Calculated properties

DFT-LDA predicts that a (111) slab of cubic dinickel silicide in Fm-3m, #225 (6.1 Å film) has a workfunction of 4.50 eV. In the lab, Ni2Si (Pnma) shows a work function of 4.94 eV.
DFT (PBEsol) gives the (11-20) surface of EuAuAs in P63/mmc (6.6 Å film) a workfunction of 3.85 eV.
r2SCAN meta-GGA gives a (101) film of TaRu5Si4 (about 9 Å thick (on the ordered crystal's own axes)) a workfunction of 4.63 eV.
vdW-DF-C09 predicts that a (11-20) slab of trigonal YGa3Al2 in P-3m1, #164 (4.5 Å film) has a workfunction of 3.95 eV.